We ran DFT (PBEsol) on the (010) facet of orthorhombic Pb3SeTe2 (space group Pmmn, orthorhombic) (6.4 Å film) and found that its surface energy is 0.18 J/m2.
We ran rev-vdW-DF2 on the (010) facet of monoclinic Ti4W (space group P2_1/m, monoclinic) (9.1 Å film) (remark: doubtful: it includes the strain energy of another functional's geometry) and found that its surface energy is 2.16 J/m2.
When the (11-20) facet of hexagonal Nb4InC2P (space group P-6m2, hexagonal) (8.0 Å film) is calculated with r²SCAN+SOC (remark: doubtful: it includes the strain energy of another functional's geometry), the surface energy is 2.45 J/m2.
When the (11-20) facet of rhombohedral YGaSe2 (space group R-3m, rhombohedral) (4.0 Å film) is calculated with PET-OMat-S (machine-learned potential), the surface energy is 0.40 J/m2.
We ran SevenNet-0 (machine-learned potential) on the (100) surface of LuScO3 (space group Pnma) (11.3 Å film) and found that its surface energy is 1.21 J/m2.
When the (010) facet of orthorhombic CdS (space group Pmmn, orthorhombic) (19.1 Å film) is calculated with SCAN (remark: doubtful: it includes the strain energy of another functional's geometry), the surface energy is 0.30 J/m2.
When the (11-20) surface of CaLaPTe (space group R3m) (6.5 Å film) is calculated with SevenNet-0 (machine-learned potential), the surface energy is 0.83 J/m2.
When the (010) facet of monoclinic PdTeSe (space group P2_1/m, monoclinic) (11.7 Å film) is calculated with HSE12s (remark: doubtful: it includes the strain energy of another functional's geometry), the surface energy is 0.64 J/m2.
We ran DFT (r2SCAN) on the (10-10) facet of hexagonal Pd6Sb2P (space group P-62m, hexagonal) (18.0 Å film) and found that its surface energy is 0.69 J/m2.
When the (11-20) facet of hexagonal BaGaAl (space group P-6m2, hexagonal) (17.7 Å film) is calculated with hybrid DFT (HSE06) (remark: doubtful: it includes the strain energy of another functional's geometry), the surface energy is 0.87 J/m2.
We ran DFT (PBEsol) on the (100) surface of ScRhCuSi2 (space group I-4m2) (3.8 Å film) and found that its surface energy is 1.83 J/m2.
When the (001) facet of orthorhombic Ni2B (space group Pnma, orthorhombic) (9.3 Å film) is calculated with r²SCAN+rVV10, the surface energy is 2.68 J/m2.
We ran SG4 on the (100) facet of monoclinic Sc5GeTe5 (space group C2/m, monoclinic) (6.0 Å film) (remark: doubtful: it includes the strain energy of another functional's geometry) and found that its surface energy is 1.10 J/m2.
When the (100) facet of tetragonal Ag2CuInS4 (space group I-4, tetragonal) (11.2 Å film) is calculated with PET-OMAD-S (machine-learned potential), the surface energy is 0.36 J/m2.
We ran DFT-LDA on the (100) facet of tetragonal MgLaGa2Al (space group I-4m2, tetragonal) (8.6 Å film) (remark: doubtful: it includes the strain energy of another functional's geometry) and found that its surface energy is 1.23 J/m2.
When the (010) facet of monoclinic ordered Cd0.5Hg0.5Se (space group Cm, monoclinic) (8.7 Å film) is calculated with rev-vdW-DF2 (remark: doubtful: it includes the strain energy of another functional's geometry), the surface energy is 0.33 J/m2.
We ran DFT (r2SCAN) on the (010) surface of Ba3Zn2P4 (space group C2/m) (8.6 Å film) and found that its surface energy is 0.74 J/m2.
We ran DFT-LDA on the (001) facet of monoclinic KFeCl4 (space group P2_1/c, monoclinic) (14.6 Å film) (remark: doubtful: it includes the strain energy of another functional's geometry) and found that its surface energy is 0.11 J/m2.
We ran PET-OMat-S (machine-learned potential) on the (11-20) facet of rhombohedral AlNbC2 (space group R-3m, rhombohedral) (7.8 Å film) and found that its surface energy is 2.54 J/m2.
We ran DFT (PBEsol) on the (110) facet of tetragonal TiTaNiAu (space group P4mm, tetragonal) (9.0 Å film) and found that its surface energy is 2.15 J/m2.
When the (101) surface of FeZn (space group P4/mmm) (10.5 Å film) is calculated with HISS (remark: doubtful: it includes the strain energy of another functional's geometry), the surface energy is 1.42 J/m2.
When the (11-20) surface of BaCaAg2Zn2 (space group P-3m1) (9.3 Å film) is calculated with DFT-LDA (remark: doubtful: it includes the strain energy of another functional's geometry), the surface energy is 0.78 J/m2.
We ran DFT (PBEsol) on the (001) facet of tetragonal TiPd8 (space group I4/mmm, tetragonal) (5.8 Å film) and found that its surface energy is 2.03 J/m2.
When the (11-20) surface of WC-type ZrSe (space group P-6m2) (21.2 Å film) is calculated with DFT-LDA (remark: doubtful: it includes the strain energy of another functional's geometry), the surface energy is 1.73 J/m2.
We ran DFT (r2SCAN) on the (11-20) facet of rhombohedral ZnInPS (space group R3m, rhombohedral) (16.0 Å film) and found that its surface energy is 0.55 J/m2.
We ran MACE-MPA-0 (machine-learned potential) on the (001) facet of antiperovskite Sr3GeO (space group Pnma, orthorhombic) (14.1 Å film) (remark: doubtful: the cell's symmetry or starting geometry may have kept it from a lower structure) and found that its surface energy is 0.51 J/m2.
When the (100) facet of tetragonal CoPt2Ni (space group I4/mmm, tetragonal) (3.8 Å film) is calculated with EAM (force field), the surface energy is 2.61 J/m2.
When the (0001) facet of hexagonal Ir3Rh (space group P6_3/mmc, hexagonal) (4.4 Å film) is calculated with DFT-LDA (remark: doubtful: it includes the strain energy of another functional's geometry), the surface energy is 3.16 J/m2.
When the (101) surface of NaAlH4 (space group I41/a) (9.0 Å film) is calculated with DFT-LDA (remark: doubtful: it includes the strain energy of another functional's geometry), the surface energy is 0.31 J/m2.
We ran DFT-LDA on the (100) facet of tetragonal NpRu2Si2 (space group I4/mmm, tetragonal) (4.1 Å film) and found that its surface energy is 2.38 J/m2.
When the (001) facet of cubic Ca8PN4 (space group F-43m, cubic) (10.5 Å film) is calculated with optPBE-vdW (remark: doubtful: it includes the strain energy of another functional's geometry), the surface energy is 0.52 J/m2.
We ran HISS on the (110) facet of tetragonal MgPd5Ag4 (space group P4/mmm, tetragonal) (8.9 Å film) (remark: doubtful: it includes the strain energy of another functional's geometry) and found that its surface energy is 1.08 J/m2.